Computed values

gas-phase dissociation Rh(MeCp)(CO)2 → Rh(CO)2 + MeCp by r2SCAN-D4//ωB97X-D3(BJ) (remark: not checked against measurements) => BDE(0 K) 3.67 eV
amorphous phase of In-Ga-Zn-O with 10:1:1 cation stoichiometry, O atom (bonded to 3 In and 1 Zn at 1.98 to 2.32 Å), pristine structure from quench run 3 by HSE06 on r2SCAN geometries (remark: such values missed their lab check; a learned potential made the glass) => C_Q(¹⁷O) -2.98 MHz
amorphous InGaZnO4 with a low mass density of 5.53 g cm⁻³, O atom (bonded to 1 In, 2 Ga and 1 Zn; 3.96 Å from the defect) at interstitial H (charge -1; as a hydroxyl; nearest metals Ga at 2.4 Å, Zn at 2.5 Å, Zn at 2.5 Å, Zn at 2.9 Å and Ga at 3.1 Å) by DFT-r2SCAN (remark: such values missed their lab check; a learned potential made the glass; it may ionize in a larger cell; metals trap two of the electrons, and in HSE06 such forms are almost never as stable as charge +1; includes a lasting rearrangement of the glass) => C_Q(¹⁷O) 2.53 MHz, asymmetry parameter η of the electric field gradient tensor 0.66
gas-phase reaction Rh(MeCp)(C4H6) → Rh(C4H6) + MeCp, C4H6: butadiene by r2SCAN-D4//PBE0-D3(BJ) (remark: not checked against measurements) => bond dissociation enthalpy (BDE) at 298 K 424.7 kJ/mol
the reactant complex of the gas-phase reaction Mo(CO)5 + cyclo[NHSiH2NHSiH2] → MoH(cyclo[NSiH2NHSiH2])(CO)5, singlet; second reactant: a molecular model of a silazane ring of two Si; surface modeled: silicon nitride by ωB97X-D3(BJ) => net Hirshfeld charge on the first reactant moiety -0.15 e
a single Al adatom on bare θ-TaN(0001), ending in Ta, unreacted with the surface by DFT-PBEsol (remark: the same calculation in r2SCAN+rVV10 missed its lab check) => E_bind vs. free atom (> 0 if bound) 4.08 eV
RhSi (Pnma, orthorhombic), B interstitial (B_i) by PBEsol + defect scattering theory (remark: not checked against measurements; only the initial slope, as a whole at.% may add far less; may not be converged with the cell's size) => Tr(Δρ_0)/(3c) (c → 0) 130 μΩ cm per at.%
amorphous phase of In-Ga-Zn-O with 1:3:6 cation stoichiometry, O atom (bonded to 1 In, 1 Ga and 1 Zn; 2.86 Å from the defect) at an O vacancy holding one H (charge -1; as H on metal; the missing O was bonded to 1 Ga and 3 Zn; nearest metals Ga at 1.7 Å, Zn at 2.0 Å, Zn at 2.7 Å, Zn at 3.1 Å and Zn at 3.2 Å) by DFT-r2SCAN (remark: not checked against measurements; a learned potential made the glass; it may ionize in a larger cell; metals trap two of the electrons, and in HSE06 such forms are almost never as stable as charge +1; without the cell's charged background, about 0.2 eV higher per unit of positive charge; with the core hole its sign may differ) => initial-state O 1s core-level shift (CLS) from the mean O binding energy in the defect-free film 0.15 eV, initial-state chemical shift of the O 1s XPS binding energy from the same atom's defect-free value -0.07 eV